Simulation summary

We ran r2SCAN meta-GGA on rhombohedral MoAg₃O₃F₃ in R3, rhombohedral and found that its valence-band hole effective mass within the ab plane is 2.6 m_e.

We ran r2SCAN meta-GGA on monoclinic NpThCa₂N₄ in P2/m, monoclinic and found that its m_h* along c is 0.48 m_e and its hole effective mass along b is 0.63 m_e.

When triclinic C₂₀H₁₆ClNO in P1̄, triclinic is calculated with r2SCAN+rVV10, the effective mass of holes at 4° to the a-axis is 8.5 m_e.

We ran r2SCAN meta-GGA on monoclinic Sm₂SiO₄Te and found that its m_h* along c is 0.34 m_e and its hole effective mass along b is 0.94 m_e.